Computed values

formula; case; theory; remark; forward activation barrier from the adsorbed reactant [eV]
reaction CH3C* → CH3* + C* on Al-terminated D023-ZrAl3(110); -; optB88-vdW//rev-vdW-DF2; the same calculation in rev-vdW-DF2 missed its lab check; 1.33
the reaction Mo(C6H6)2* → Mo(C6H6)* + C6H6* on Mo(321); -; RPBE//rev-vdW-DF2; "an adsorbate's ring lies on the surface, and has nearly left its metal; close to its periodic image, so may depend on the cell's size; the barrier may be too low, as DFT didn't follow the whole path; DFT didn't follow the whole path; an earlier saddle may be higher"; 0.27
the reaction Al(C2H5)(Cp)* → Al(Cp)* + C2H5* on Al-terminated NiAl(100); -; rev-vdW-DF2; "this method missed its lab check; an adsorbate's ring lies on the surface, and has nearly left its metal"; 0.61
the reaction Al(C2H5)3* → Al(C2H5)2* + C2H5* on Al/Ir-terminated IrAl(110) precovered with 9.8 F per nm²; 1.02 nm² cell; r2SCAN+rVV10//rev-vdW-DF2; "the same calculation in rev-vdW-DF2 missed its lab check on clean surfaces' barriers; the surface itself rearranges; an adsorbed state may be short-lived; it may split as it lands; the layer has a lower arrangement that the search missed; the saddle has no imaginary mode on a rigid slab; the search may have missed a lower arrangement of the layer; may include a further rebuilding of the surface"; 0.02